Calculated properties

WSi2 in I4/mmm, Si on W's site | r²SCAN | ΔV_rel, 300-site supercell 3.1 Å³ | Q_Bader(Si), antisite 0.03 e
bixbyite indium sesquioxide, aluminum–molybdenum complex (Al_In–Mo_In), lowest-energy configuration for each charge state | HSE (remark: not checked against measurements) | relaxation volume for q = +2, E_F at the VBM -12.0 Å³ | defect relaxation volume in charge state +2 at E_F = E_CBM -0.2 Å³
diamond-cubic germanium, arsenic–gallium complex (As_Ge–Ga_Ge), lowest-energy configuration for each charge state | DD-r2SCAN | relaxation volume in charge state 0 1.4 Å³ | formation energy sensitivity to equibiaxial tensile strain in the (001) plane for the defect with charge 0, ∂E_form/∂ε -8 meV/% | lowest slope of formation energy vs. tensile strain among defect orientations, uniaxial stress along [110], charge 0 -5 meV/% | rate of change of the formation energy with uniaxial-stress tensile strain along [110], q = 0, highest value over orientations -3 meV/%
diamond cubic Si in Fd-3m, Pt on Si's site next to interstitial H, in its lowest form at each charge | HSE | relaxation volume for q = +1, E_F at the VBM 0.9 Å³ | defect relaxation volume in charge state +1 at E_F = E_CBM -1.9 Å³ | biaxial strain coefficient of the defect formation energy ((001) plane, tensile positive), lowest value over all orientations, charge state +1, Fermi energy at the valence-band edge -89 meV/% | max. slope of formation energy vs. (001) biaxial tensile strain across orientational variants of the defect, q = +1, E_F = VBM 34 meV/% | rate of change of the formation energy with uniaxial-stress tensile strain along [110], q = +1, Fermi energy at the valence band edge, lowest value over orientations -115 meV/% | upper limit over orientations of the formation energy vs. tensile strain slope, uniaxial stress along [110], charge +1, Fermi energy at the valence band edge 32 meV/%
MgO in Fm-3m, Ni on Mg's site, in its lowest form at each charge | DD-r2SCAN (remark: not checked against measurements) | relaxation volume for q = +1, E_F at the VBM -1.9 Å³ | defect relaxation volume in charge state +1 at E_F = E_CBM 8.5 Å³
cubic BAs in F-43m, Sb on B's site, in its lowest form at each charge | DD-r2SCAN (remark: not checked against measurements) | relaxation volume in charge state 0 25.1 Å³ | formation energy sensitivity to equibiaxial tensile strain in the (001) plane for the defect with charge 0, ∂E_form/∂ε -349 meV/% | lowest slope of formation energy vs. tensile strain among defect orientations, uniaxial stress along [110], charge 0 -205 meV/% | rate of change of the formation energy with uniaxial-stress tensile strain along [110], q = 0, highest value over orientations -139 meV/%
zinc-blende AlAs in F-43m, vacancy of Al next to interstitial H, in its lowest form at each charge | HSE (remark: not checked against measurements) | relaxation volume for q = -1, E_F at the VBM -3.0 Å³ | defect relaxation volume in charge state -1 at E_F = E_CBM 0.3 Å³ | biaxial strain coefficient of the defect formation energy ((001) plane, tensile positive), lowest value over all orientations, charge state -1, Fermi energy at the valence-band edge -7 meV/% | max. slope of formation energy vs. (001) biaxial tensile strain across orientational variants of the defect, q = -1, E_F = VBM 26 meV/% | rate of change of the formation energy with uniaxial-stress tensile strain along [110], q = -1, Fermi energy at the valence band edge, lowest value over orientations -19 meV/% | upper limit over orientations of the formation energy vs. tensile strain slope, uniaxial stress along [110], charge -1, Fermi energy at the valence band edge 25 meV/%
α-aluminium oxide in No. 167, chlorine–silicon complex (Cl_O–Si_Al), lowest-energy configuration for each charge state | HSE (remark: the pair may not be bound; not checked against measurements) | relaxation volume for q = +2, E_F at the VBM 10.3 Å³ | defect relaxation volume in charge state +2 at E_F = E_CBM 26.7 Å³ | gradient of formation energy against tensile biaxial strain, (001) plane, charge +2, p-type limit (E_F at VBM) -85 meV/% | rate of change of the formation energy with uniaxial-stress tensile strain along [100], q = +2, Fermi energy at the valence band edge, lowest value over orientations -38 meV/% | upper limit over orientations of the formation energy vs. tensile strain slope, uniaxial stress along [100], charge +2, Fermi energy at the valence band edge -16 meV/%
alpha-quartz silicon dioxide in No. 154, sulfur–sulfur complex (S_O–S_O), lowest-energy configuration for each charge state | r²SCAN (remark: not checked against measurements) | relaxation volume for q = +1, E_F at the VBM 29.6 Å³ | defect relaxation volume in charge state +1 at E_F = E_CBM 44.5 Å³
rutile germanium oxide in No. 136, gold replacing germanium (Au_Ge), lowest-energy configuration for each charge state | DD-r2SCAN (remark: not checked against measurements) | relaxation volume in charge state 0 9.5 Å³
4H-carborundum, magnesium–magnesium complex (Mg_Si–Mg_Si), lowest-energy configuration for each charge state | DD-r2SCAN (remark: the spin is unsure; not checked against measurements) | relaxation volume in charge state 0 15.0 Å³ | formation energy sensitivity to equibiaxial tensile strain in the (001) plane for the defect with charge 0, ∂E_form/∂ε -438 meV/% | lowest slope of formation energy vs. tensile strain among defect orientations, uniaxial stress along [100], charge 0 -206 meV/% | rate of change of the formation energy with uniaxial-stress tensile strain along [100], q = 0, highest value over orientations -159 meV/%
wurtzite gallium(III) nitride in No. 186, cadmium–cadmium complex (Cd_Ga–Cd_Ga), lowest-energy configuration for each charge state | r²SCAN (remark: the spin is unsure; not checked against measurements) | relaxation volume for q = +1, E_F at the VBM 16.4 Å³ | defect relaxation volume in charge state +1 at E_F = E_CBM 22.1 Å³ | gradient of formation energy against tensile biaxial strain, (001) plane, charge +1, p-type limit (E_F at VBM) -345 meV/% | rate of change of the formation energy with uniaxial-stress tensile strain along [100], q = +1, Fermi energy at the valence band edge, lowest value over orientations -118 meV/% | upper limit over orientations of the formation energy vs. tensile strain slope, uniaxial stress along [100], charge +1, Fermi energy at the valence band edge -114 meV/%
c-boron nitride, carbon–vacancy complex (C_N–Va_N), at the lowest point of the migration energy curve | r²SCAN (remark: not checked against measurements) | relaxation volume in charge state 0 0.9 Å³
zircon-type ZrSiO₄, lanthanum–vacancy complex (La_Zr–Va_O), lowest-energy configuration for each charge state | r²SCAN (remark: not checked against measurements) | relaxation volume for q = -2, E_F at the VBM 14.8 Å³ | defect relaxation volume in charge state -2 at E_F = E_CBM 6.0 Å³
wurtzite aluminium nitride in No. 186, beryllium–magnesium complex (Be_Al–Mg_Al), lowest-energy configuration for each charge state | HSE (remark: the pair may not be bound; not checked against measurements) | relaxation volume for q = -2, E_F at the VBM 1.6 Å³ | defect relaxation volume in charge state -2 at E_F = E_CBM -12.4 Å³ | gradient of formation energy against tensile biaxial strain, (001) plane, charge -2, p-type limit (E_F at VBM) -261 meV/% | rate of change of the formation energy with uniaxial-stress tensile strain along [100], q = -2, Fermi energy at the valence band edge, lowest value over orientations -95 meV/% | upper limit over orientations of the formation energy vs. tensile strain slope, uniaxial stress along [100], charge -2, Fermi energy at the valence band edge -90 meV/%
HfO₂ (hafnium dioxide) in No. 29, nitrogen–strontium complex (N_O–Sr_Hf), lowest-energy configuration for each charge state | DD-r2SCAN (remark: not checked against measurements) | relaxation volume in charge state 0 15.9 Å³
beta-Si3N4 in P63/m, C on N's site next to Mg on Si's site, in its lowest form at each charge | DD-r2SCAN (remark: not checked against measurements) | relaxation volume for q = -1, E_F at the VBM 9.5 Å³ | defect relaxation volume in charge state -1 at E_F = E_CBM 7.3 Å³ | gradient of formation energy against tensile biaxial strain, (001) plane, charge -1, p-type limit (E_F at VBM) -384 meV/% | rate of change of the formation energy with uniaxial-stress tensile strain along [100], q = -1, Fermi energy at the valence band edge, lowest value over orientations -152 meV/% | upper limit over orientations of the formation energy vs. tensile strain slope, uniaxial stress along [100], charge -1, Fermi energy at the valence band edge -58 meV/%
zircon-type hafnium orthosilicate, gold in an interstitial position (Auᵢ), at the lowest point of the migration energy curve | GGA-PBEsol (remark: not checked against measurements) | relaxation volume for q = +1, E_F at the VBM 13.3 Å³ | defect relaxation volume in charge state +1 at E_F = E_CBM 17.0 Å³
wurtzite BeO in P63mc, F on O's site next to F on O's site, in its lowest form at each charge | r²SCAN (remark: not checked against measurements) | relaxation volume for q = -2, E_F at the VBM 17.9 Å³ | defect relaxation volume in charge state -2 at E_F = E_CBM 2.1 Å³ | gradient of formation energy against tensile biaxial strain, (001) plane, charge -2, p-type limit (E_F at VBM) -433 meV/% | rate of change of the formation energy with uniaxial-stress tensile strain along [100], q = -2, Fermi energy at the valence band edge, lowest value over orientations -235 meV/% | upper limit over orientations of the formation energy vs. tensile strain slope, uniaxial stress along [100], charge -2, Fermi energy at the valence band edge -40 meV/%
ZB gallium(III) arsenide, oxygen–silicon complex (O_As–Si_Ga), lowest-energy configuration for each charge state | r²SCAN | relaxation volume for q = +2, E_F at the VBM -1.7 Å³ | defect relaxation volume in charge state +2 at E_F = E_CBM 33.8 Å³ | biaxial strain coefficient of the defect formation energy ((001) plane, tensile positive), lowest value over all orientations, charge state +2, Fermi energy at the valence-band edge -23 meV/% | max. slope of formation energy vs. (001) biaxial tensile strain across orientational variants of the defect, q = +2, E_F = VBM 73 meV/% | rate of change of the formation energy with uniaxial-stress tensile strain along [110], q = +2, Fermi energy at the valence band edge, lowest value over orientations -23 meV/% | upper limit over orientations of the formation energy vs. tensile strain slope, uniaxial stress along [110], charge +2, Fermi energy at the valence band edge 84 meV/%
RuAl (ruthenium monoaluminide) in No. 221, rearranged configuration of N initially on the Al site | r²SCAN (remark: a host atom left its site as it relaxed) | ΔV_rel, 216-site supercell 7.0 Å³ | d_min(defect–Al) 1.87 Å | distance between the N defect atom and the centre of its original site 1.52 Å | Bader net charge of the nitrogen atom forming the defect -1.37 e
zincblende gallium(III) phosphide, molybdenum replacing gallium (Mo_Ga), lowest-energy configuration for each charge state | DD-r2SCAN (remark: not checked against measurements) | relaxation volume in charge state 0 2.4 Å³ | (dE_f/dε_∥)_min over orientations, (001) biaxial strain, tension positive, q = 0 -25 meV/% | largest (most positive or least negative) strain derivative of the formation energy among defect orientations, (001) biaxial tension, q = 0 3 meV/% | lowest slope of formation energy vs. tensile strain among defect orientations, uniaxial stress along [110], charge 0 -12 meV/% | rate of change of the formation energy with uniaxial-stress tensile strain along [110], q = 0, highest value over orientations 1 meV/%
zinc-blende GaSb in F-43m, Si on Sb's site next to Te on Sb's site, in its lowest form at each charge | DD-r2SCAN (remark: not checked against measurements) | relaxation volume in charge state 0 -11.4 Å³ | formation energy sensitivity to equibiaxial tensile strain in the (001) plane for the defect with charge 0, ∂E_form/∂ε 45 meV/% | lowest slope of formation energy vs. tensile strain among defect orientations, uniaxial stress along [110], charge 0 21 meV/% | rate of change of the formation energy with uniaxial-stress tensile strain along [110], q = 0, highest value over orientations 23 meV/%
RuTi in Pm-3m, interstitial F, most stable site, F next to 2 Ru and 4 Ti | r²SCAN (remark: rough, from a coarse k-mesh) | relaxation volume 11.9 Å³